DFT results

formula & symmetry & method & result \\
\hline
C₁₀H₁₇N₃O₄ & P2₁, monoclinic & r2SCAN+rVV10 & minimum H–O interatomic distance 0.98 Å; minimum H–N interatomic distance 1.02 Å; minimum C–H interatomic distance 1.08 Å; minimum C–O interatomic distance 1.24 Å; minimum C–N interatomic distance 1.33 Å \\
Ba2LaNbO6 & Pn-3 & DFT-r2SCAN & minimum Nb–O interatomic distance 2.00 Å; minimum La–O interatomic distance 2.38 Å; minimum Ba–O interatomic distance 2.76 Å \\
In₂Sc₂Ca & P4/mbm, tetragonal & DFT-r2SCAN & shortest Sc–Sc distance 2.99 Å; minimum Sc–In interatomic distance 3.01 Å; shortest Ca–Ca distance 3.23 Å \\
Sc₅Si₃ & I4/mcm, tetragonal & DFT-r2SCAN & shortest Sc–Sc distance 2.72 Å; shortest Si–Si distance 2.72 Å; minimum Sc–Si interatomic distance 2.75 Å \\
Np₂K₂O₇ & Imma, orthorhombic & r2SCAN+U & minimum Np–O interatomic distance 1.84 Å; minimum K–O interatomic distance 2.62 Å \\
BiBa₂TlO₆ & C2/m, monoclinic & DFT-r2SCAN & minimum Bi–O interatomic distance 2.11 Å; minimum Tl–O interatomic distance 2.23 Å; minimum Ba–O interatomic distance 2.69 Å \\
ZnAuCaSi₂ & I4̄m2, tetragonal & DFT-r2SCAN & shortest Si–Si distance 2.32 Å; minimum Au–Si interatomic distance 2.53 Å; minimum Zn–Si interatomic distance 2.53 Å; minimum Ca–Si interatomic distance 3.18 Å \\
CsTl2ZnCl5 & I4/mcm & r2SCAN+rVV10 & minimum Zn–Cl interatomic distance 2.26 Å; minimum Tl–Cl interatomic distance 3.17 Å; minimum Cs–Cl interatomic distance 3.55 Å \\
Pt₆MoV & C2/m, monoclinic & DFT-r2SCAN & minimum Mo–Pt interatomic distance 2.73 Å; shortest Pt–Pt distance 2.74 Å; minimum V–Pt interatomic distance 2.75 Å \\
C16H17N3O4 & P-1 & r2SCAN+rVV10 & minimum H–O interatomic distance 0.99 Å; minimum H–N interatomic distance 1.04 Å; minimum C–H interatomic distance 1.08 Å; minimum C–O interatomic distance 1.23 Å; minimum O–N interatomic distance 1.23 Å; minimum C–N interatomic distance 1.29 Å \\
La5MgAg4 & P4/mmm & DFT-r2SCAN & minimum La–Ag interatomic distance 3.28 Å; minimum La–Mg interatomic distance 3.43 Å \\
Al₃EuPb₂O₈ & Pn3̄m, cubic & DFT-r2SCAN & minimum Al–O interatomic distance 1.74 Å; minimum Eu–O interatomic distance 2.30 Å; minimum Pb–O interatomic distance 2.34 Å \\
IrPd₅Se₁₂ & C2/m, monoclinic & r2SCAN+rVV10 & minimum Ir–Se interatomic distance 2.48 Å; minimum Pd–Se interatomic distance 2.51 Å \\
TlSrCrF6 & Imma & r2SCAN+U & minimum Cr–F interatomic distance 1.89 Å; minimum Sr–F interatomic distance 2.37 Å; minimum Tl–F interatomic distance 2.79 Å \\
C19H15BBrNO2 & P-1 & r2SCAN+rVV10 & minimum H–O interatomic distance 0.99 Å; minimum C–H interatomic distance 1.08 Å; minimum C–N interatomic distance 1.34 Å; minimum B–O interatomic distance 1.36 Å; shortest C–C distance 1.37 Å; minimum C–Br interatomic distance 1.91 Å \\
C₁₀H₈Cl₂F₄Hg₂O₂ & P1̄, triclinic & r2SCAN+rVV10 & minimum H–C interatomic distance 1.09 Å; minimum C–O interatomic distance 1.23 Å; minimum C–F interatomic distance 1.33 Å; shortest C–C distance 1.38 Å; minimum Hg–C interatomic distance 2.06 Å; minimum Hg–Cl interatomic distance 2.33 Å \\